{"formula": "K3NaNp2O6", "sg": "C2/c", "xc": "r2SCAN+U", "energy above hull [meV/atom]": 0.0, "density [g/cm³]": 5.90}
{"formula": "SrPd3Sb", "sg": "Imma, #74", "xc": "r2SCAN", "states at Fermi level with spin-orbit coupling [per eV per atom]": 0.37}
{"formula": "SrZrNi2As2", "sg": "P63/mmc", "xc": "r2SCAN", "field gradient Vzz (Sr) [×10²¹ V/m²]": -3.22, "field gradient's asymmetry (Sr)": 0.00, "quadrupole coupling size (Sr) [MHz]": 23.7, "highest NQR line (Sr) [MHz]": 3.96, "field gradient Vzz (Zr) [×10²¹ V/m²]": 0.76, "field gradient's asymmetry (Zr)": 0.00}
{"formula": "K2CdBiH", "sg": "P21/m, #11", "xc": "r2SCAN+rVV10", "electrons per atom (filled shells, Bi 6p)": 4.7, "band centre from the valence band top (filled shells, Bi 6p) [eV]": -1.24, "electrons per atom (filled shells, H 1s)": 1.6, "band centre from the valence band top (filled shells, H 1s) [eV]": -3.44}
{"formula": "Sc3Ni2Ag3", "sg": "P-62m", "xc": "r2SCAN", "colour CIELAB (L*)": 78, "colour CIELAB (a*)": 0.00, "colour CIELAB (b*)": 6, "colour CIELAB (C*)": 6}
{"formula": "Ni5Pt4", "sg": "I4/mmm", "xc": "r2SCAN", "elastic constant (C11) [GPa]": 360, "elastic constant (C12) [GPa]": 151, "elastic constant (C13) [GPa]": 179, "elastic constant (C33) [GPa]": 263, "elastic constant (C44) [GPa]": 98.0, "elastic constant (C66) [GPa]": 61.9}
{"formula": "Ta6Rh5Ir", "sg": "Immm", "xc": "r2SCAN", "plasma frequency [eV]": 6.67, "rms Fermi velocity [×10⁵ m/s]": 6.17, "resistivity times mean free path [×10⁻¹⁶ Ω m²]": 7.23, "lowest plasma frequency [eV]": 6.02, "highest plasma frequency [eV]": 7.03, "resistivity times mean free path along best axis [×10⁻¹⁶ Ω m²]": 6.61}
{"formula": "Au3Sn2Bi", "sg": "P21/m, #11", "xc": "r2SCAN", "interband ε2 (0.5 eV)": 174, "interband ε2 (0.75 eV)": 82, "interband ε2 (1 eV)": 53, "interband ε2 (1.25 eV)": 48, "interband ε2 (1.5 eV)": 37, "interband ε2 (2 eV)": 18}
{"formula": "Mg8PdBi2", "sg": "C2/m", "xc": "r2SCAN", "field gradient Vzz (Pd) [×10²¹ V/m²]": -4.66, "field gradient's asymmetry (Pd)": 0.71, "quadrupole coupling size (Pd) [MHz]": 74.4, "highest NQR line (Pd) [MHz]": 20.6, "field gradient Vzz (Bi) [×10²¹ V/m²]": 12.1, "field gradient's asymmetry (Bi)": 0.46}
{"formula": "Sr3Al2P4", "sg": "Pnnm", "xc": "r2SCAN+rVV10", "shear modulus [GPa]": 35.3, "Young's modulus [GPa]": 86.9, "Poisson ratio": 0.23, "density [g/cm³]": 3.25, "hydrostatic bulk modulus [GPa]": 50.5, "universal anisotropy index": 0.92}
{"formula": "Sc3Rh2Ir", "sg": "P-3m1, #164", "xc": "r2SCAN", "shear modulus [GPa]": 66.4, "Young's modulus [GPa]": 175, "Poisson ratio": 0.32, "density [g/cm³]": 8.91, "hydrostatic bulk modulus [GPa]": 160, "universal anisotropy index": 0.00}
{"formula": "Co2Zn2Ga", "sg": "P4/mbm, #127", "xc": "r2SCAN", "volume [Å³ per atom]": 13.3}